Au₂Sr₆N₃Cl in P3̄m1, #164; DFT (r2SCAN); gold 5d occupation number per atom 9.9; normalized first moment of the occupied Au 5d projected density of states about the VBM -3.48 eV; nitrogen 2p occupation number per atom 4.8; normalized first moment of the occupied N 2p projected density of states about the VBM -0.30 eV; chlorine 3p occupation number per atom 5.8; normalized first moment of the occupied Cl 3p projected density of states about the VBM -4.83 eV
SnMn₂F₆ in C2/m, #12; r2SCAN+U; energy offset ΔE to the next same-spin valence band 0.05 eV